First-principles data

Hf2Ir (I4/mmm, tetragonal), (001)-oriented surface, 20.8 Å thin film by PBEsol → surface energy 2.23 J/m2
ThCd2 (P6/mmm, hexagonal), (11-20)-oriented surface, 5.0 Å thin film by r²SCAN+D3(BJ)-ATM → surface energy 1.13 J/m2
Hg2Zn3S2Te3 (Imm2), (010) surface, 8.5 Å film by MS0 (remark: doubtful: it includes the strain energy of another functional's geometry) → surface energy 0.21 J/m2
La5GaSe4 (I4/m, tetragonal), (100)-oriented surface, 4.8 Å thin film by MACE-MPA-0 (machine-learned potential) → surface energy 0.78 J/m2
CaSnO3 (R-3, rhombohedral), (11-20)-oriented surface, 5.5 Å thin film by PBEsol → surface energy 1.15 J/m2
Na2ThAg2Se4 (C2/m, monoclinic), (001)-oriented surface, 13.9 Å thin film by PBEsol → surface energy 0.19 J/m2
InGeTe3 (P21/m), (010) surface, 8.5 Å film by r2SCAN → surface energy 0.25 J/m2
Zr2Ni4ZnAl (P-3m1, trigonal), (11-20)-oriented surface, 10.1 Å thin film by SevenNet-l3i5 (machine-learned potential) → surface energy 1.44 J/m2
EuGa2Al2 (I4/mmm, tetragonal), (100)-oriented surface, 4.2 Å thin film by PBEsol+SOC → surface energy 1.12 J/m2
V3Ru2 (P4/mmm), (110) surface, 4.2 Å film by vdW-DF3-opt1 (remark: doubtful: it includes the strain energy of another functional's geometry) → surface energy 2.82 J/m2
La3Pt2Ge4 (C2/m, monoclinic), (010)-oriented surface, 8.7 Å thin film by r²SCAN+D3(BJ)-ATM (remark: doubtful: it includes the strain energy of another functional's geometry) → surface energy 1.36 J/m2
Au6Ag2In (C2/m, monoclinic), (001)-oriented surface, 8.2 Å thin film by SevenNet-l3i5 (machine-learned potential) → surface energy 0.85 J/m2
CoPd3 (P4/mmm, tetragonal), (110)-oriented surface, 3.8 Å thin film by HSE12s (remark: doubtful: it includes the strain energy of another functional's geometry) → surface energy 1.48 J/m2
LiAlSi2O6 (C2/c), (001) surface, 4.9 Å film by r2SCAN → surface energy 1.63 J/m2
CuGa2AsTe2 (I-4m2, tetragonal), (100)-oriented surface, 10.4 Å thin film by WC (remark: doubtful: it includes the strain energy of another functional's geometry) → surface energy 0.58 J/m2
Ba6Sr2Pd (Fm-3m, cubic), (111)-oriented surface, 14.4 Å thin film by SevenNet-l3i5 (machine-learned potential) → surface energy 0.00 J/m2
VRu4Ge3 (I4/mmm), (100) surface, 8.4 Å film by r2SCAN → surface energy 1.39 J/m2
Co3NiCu3 (Imm2, orthorhombic), (010)-oriented surface, 7.0 Å thin film by EAM (force field) → surface energy 1.81 J/m2
Bi2Te2Se (P21/m, monoclinic), (010)-oriented surface, 4.3 Å thin film by HSE12s (remark: doubtful: it includes the strain energy of another functional's geometry) → surface energy 0.14 J/m2
MnAu2Ag6 (C2/m, monoclinic), (001)-oriented surface, 6.0 Å thin film by r2SCAN → surface energy 1.01 J/m2
Zr2TiRh3 (Immm, orthorhombic), (001)-oriented surface, 21.9 Å thin film by SG4 (remark: doubtful: it includes the strain energy of another functional's geometry) → surface energy 1.71 J/m2
Na5InS4 (P21/m, monoclinic), (100)-oriented surface, 13.4 Å thin film by PET-MAD-S 1.6 (machine-learned potential) → surface energy 0.45 J/m2
MgNi2In4 (R-3m, rhombohedral), (10-11)-oriented surface, 7.4 Å thin film by MACE-MPA-0 (machine-learned potential) → surface energy 0.67 J/m2
V8Mo (I4/mmm), (101) surface, 8.5 Å film by PET-MAD-S 1.6 (machine-learned potential) → surface energy 2.91 J/m2
Fe5Ge (P-3m1, trigonal), (11-20)-oriented surface, 4.0 Å thin film by r2SCAN → surface energy 2.02 J/m2
CdZn2S3 (Imm2, orthorhombic), (100)-oriented surface, 5.8 Å thin film by r²SCAN+D4 → surface energy 0.64 J/m2
Sc6RuGe2 (P-62m, hexagonal), (10-10)-oriented surface, 6.2 Å thin film by r2SCAN → surface energy 1.30 J/m2
FeCo2Ni (P4mm, tetragonal), (110)-oriented surface, 3.5 Å thin film by PBEsol+SOC → surface energy 2.78 J/m2
Ti2W3 (R-3m, rhombohedral), (0001)-oriented surface, 9.1 Å thin film by MACE-MPA-0 (machine-learned potential) → surface energy 2.68 J/m2
ScGa2AlO6 (C2/c, monoclinic), (001)-oriented surface, 7.7 Å thin film by BEEF-vdW (remark: doubtful: it includes the strain energy of another functional's geometry) → surface energy 1.36 J/m2
NiAs-type NbS, (10-10)-oriented surface, 14.1 Å thin film by r²SCAN+D3(BJ)-ATM → surface energy 1.16 J/m2
CaSn2Te3 (P-3m1, trigonal), (11-20)-oriented surface, 8.9 Å thin film by r²SCAN+SOC (remark: doubtful: it includes the strain energy of another functional's geometry) → surface energy 0.32 J/m2